[r2SCAN meta-GGA] monoclinic Ta2W2Mo [C2/m]: lowest optical phonon at the zone centre (negative if imaginary) = 118.5 cm⁻¹
[DFT (PBEsol)] tetragonal TaNb2Mo5 [I4/mmm], -1.5% (001) biaxial strain: lowest optical phonon at the zone centre (negative if imaginary) = 136.1 cm⁻¹
[r²SCAN+D3(BJ)] Cu2Bi2O2SSe [P4mm], -1.2% uniaxial strain along [001]: lowest optical phonon at the zone centre (negative if imaginary) = 49.04 cm⁻¹
[r2SCAN meta-GGA] tetragonal Ba10CaLa [I4/mmm], -2% (100) biaxial strain: lowest optical phonon at the zone centre (negative if imaginary) = 26.42 cm⁻¹